Simulation summary

YScCu in P31m, neutral vacancy on the Sc sublattice, 27-atom simulation cell, with respect to the elemental phases by PBEsol -> formation energy 1.72 eV
Pb4Sn3S5Se2 in Cm, neutral Li interstitial, 42-atom cell, from the pure elements by LDA (remark: doubtful: it includes the strain energy of another functional's geometry) -> formation energy -0.69 eV
LaCu4P3 in P4/mmm, neutral O interstitial, 32-atom cell, from the pure elements by SOGGA (remark: doubtful: it includes the strain energy of another functional's geometry) -> formation energy -1.70 eV
Zr2Co2Al in Immm, neutral Zr vacancy, 30-atom cell, from the pure elements by PET-OMat-S (machine-learned potential) -> formation energy 3.25 eV
ordered HfPdCuIn0.5Ga0.5 in P-4m2, neutral vacancy on the Hf sublattice (14-fold site), 32-atom simulation cell, with respect to the elemental phases by rMS-RPBEl (remark: doubtful: it includes the strain energy of another functional's geometry) -> formation energy 1.69 eV
Na4BrI3 in Pm-3m, neutral Na-on-Br antisite, 32-atom cell, from the pure elements by HSE06 (remark: doubtful: it includes the strain energy of another functional's geometry) -> formation energy 4.57 eV
SnGe4O9 in C2, neutral Ge interstitial, 28-atom cell, from the pure elements by HSE06 (remark: doubtful: it includes the strain energy of another functional's geometry) -> formation energy 1.76 eV
Pt5Cu4 in P1, neutral vacancy on the Pt sublattice (site 5 of 5), Pt-rich case, periodic cell with 36 atoms by HSE06 (remark: doubtful: it includes the strain energy of another functional's geometry) -> formation energy 1.59 eV